{"formula": "RhInBi", "sg": "F-43m", "case": "Ir substituting for Rh, 1 in 8", "xc": "DFT (PBEsol)", "density of states within about 0.4 eV of the Fermi level [states/eV per atom]": 0.447}
{"formula": "Ni3Fe", "sg": "P4/mmm, #123", "case": "(110) surface plane, 5.2 Å thick film", "xc": "PET-OMat-S (machine-learned potential)", "surface energy [J/m2]": 2.44}
{"formula": "Co2PtNi2", "case": "thin film exposing the (001) face, ~8 Å thick ({110} of the parent tetragonal lattice)", "xc": "HISS", "calculated band gap [eV]": 0.00}
{"formula": "UOS", "sg": "P4/nmm", "xc": "PBEsol+U", "magnetic moment [μB/atom]": 0.67}